Relaxed structures from a DFT study of the gas-phase oxidative addition CoH(PF3)3 + NH3 → CoH2(NH2)(PF3)3

They can include metastable forms and fragments. Learned potentials proposed many of the starting structures.

A free molecule (1 Co, 9 F, 4 H, 1 N and 3 P atoms, quintet), relaxed in ωB97X-D3(BJ):
18
pbc="F F F"
Co -0.099 0.354 0.196
F 2.701 1.191 -1.388
P 2.139 1.043 0.054
F 3.425 0.465 0.742
F 2.27 2.521 0.539
F -2.918 1.707 -0.596
P -2.181 0.362 -0.884
F -3.41 -0.602 -0.734
F -2.129 0.419 -2.437
F -0.622 -2.648 -1.043
P 0.306 -1.927 0
F 1.745 -2.272 -0.53
F 0.272 -3.144 1.046
H -0.05 1.581 -0.915
H 0.353 -0.607 -1.186
N -0.512 0.486 1.998
H -0.543 -0.279 2.662
H -0.749 1.351 2.475
